DFT results

The point defect In(Sn) (site 3 of 5) in Sn5CdS6 (Pm) (1 of 10 replaced) was studied in rVV10, where its calculated largest gap near E_F equals 0.239 eV and its calculated gap between the highest occupied and lowest unoccupied levels equals 0.000 eV.

Within DFT (PBE), Li2FeTe2 (P-4m2) (remark: not the ground state) is found to have a cell parameter a of 4.402 Å and a unit-cell parameter c of 6.658 Å.

Within DFT (PBEsol), a (11-20)-oriented surface of VSe (P63/mmc) (3.6 Å thick layer) (remark: not the ground state) is found to have a surface energy of 0.44 J/m^2.

The point defect Fe(Mo) (next to 6 Se) in ordered MoS0.5Se1.5 (P3m1) (1 of 8 replaced) was studied in PET-OMat-S+D3(BJ) (machine-learned potential), where its substitution energy equals 1.89 eV.